Simulation summary

fcc beryllium was studied in GGA-PBEsol, where its average DOS within approximately ±0.2 eV of the Fermi level equals 0.090 states/eV per atom, its G_VRH equals 112.6 GPa, its modulus of elasticity (Hill average) equals 258.0 GPa, its ΔE vs. HCP equals 81.43 meV atom⁻¹, its Poisson's ratio (Voigt–Reuss–Hill average) equals 0.146 and its longitudinal sound velocity vl (polycrystalline) equals 11.90 km s⁻¹. As measured, Be (70-layer polytype, P63/mmc) has a Poisson's ratio of 0.08 (polycrystal, grade I-70H). As measured, Be (P63/mmc) has a shear modulus of 147 GPa (isotropic). As measured, Be (hcp, P63/mmc) has a Young's modulus of 287 GPa and a longitudinal speed of sound of 12720 m/s, or 12.72 km/s (293 K).
Hf₃ZrN₂ (space group Amm2, no. 38) (-2.4% uniaxial strain parallel to [001]) was studied in DFT-LDA, where its average DOS within approximately ±0.2 eV of the Fermi level equals 0.445 states/eV per atom.
TaReS2Te2 (space group P3m1) was studied in LDA+SOC, where its average DOS within approximately ±0.2 eV of the Fermi level equals 0.789 states/eV per atom.
sulphur (space group C2/m, no. 12) was studied in DFT-LDA, where its average DOS within approximately ±0.2 eV of the Fermi level equals 0.395 states/eV per atom and its ⟨vF⟩ equals 4.641 10⁵ m/s.
WMoN₂ (space group P3̄m1, no. 164) was studied in TPSS, where its average DOS within approximately ±0.2 eV of the Fermi level equals 0.450 states/eV per atom and its ⟨vF⟩ equals 7.211 10⁵ m/s.
Ti₄AlSi₃ (space group I4/mmm, no. 139) was studied in GGA-PBEsol, where its average DOS within approximately ±0.2 eV of the Fermi level equals 0.559 states/eV per atom.
Within GGA-PBE, TiSnS₄ (space group C2/m, no. 12) (keeping the HfSnS₄ lattice) is found to have an average DOS within approximately ±0.2 eV of the Fermi level of 0.173 states/eV per atom.
rock-salt ScSb (space group Fm-3m) was studied in GGA-PBEsol, where its average DOS within approximately ±0.2 eV of the Fermi level equals 0.186 states/eV per atom and its ⟨vF⟩ equals 6.509 10⁵ m/s.
Within DFT-LDA, CoAg₃Cu₂ (space group P4mm, no. 99) is found to have an average DOS within approximately ±0.2 eV of the Fermi level of 0.823 states/eV per atom, a spin polarization around the Fermi energy of -62.07 % and a highest spin magnetic moment among all atomic sites of 1.558 μ_B.
platinum was studied in r²SCAN, where its average DOS within approximately ±0.2 eV of the Fermi level equals 1.772 states/eV per atom, its ⟨vF⟩ equals 4.293 10⁵ m/s and its melting temperature Tm equals 1532 K. In experiments on it, the melting point is 1773 °C (99.9% purity).
AgIn₂ (space group Fm3̄m, no. 225) was studied in AM05, where its average DOS within approximately ±0.2 eV of the Fermi level equals 0.357 states/eV per atom and its ⟨vF⟩ equals 12.68 10⁵ m/s.
BaCu₂PAs (space group I4mm, no. 107) was studied in DFT-LDA, where its average DOS within approximately ±0.2 eV of the Fermi level equals 0.445 states/eV per atom.